Simulation summary

crystal & system & method & remark & net Ru GPC at 100 °C [atoms/nm²] \\
\hline
thermal ALD of Ru on Ru(10-15) using Ru(p-cymene)(CHD) and O2 & doses: 10 Pa for 2 s then 100 Pa for 10 s, with 5 s purges, chd: 1,3-cyclohexadiene, cymene: p-cymene & a mean-field microkinetic model on RPBE//rev-vdW-DF2 (worse than guessing on published processes) & this model missed its lab check; every site acts as a step edge in the model; the precursor already loosens a ligand as it lands; the model has no sink for the precursor's carbon, so any that stays limits growth; saturation is unsure, as dense layers rebuild the surface; no growth of Ru, with solid RuO2 favoured; that may be false, as this functional puts deposition too far uphill; the lack of growth may be false, as a ligand can't leave in the model & 0.00 \\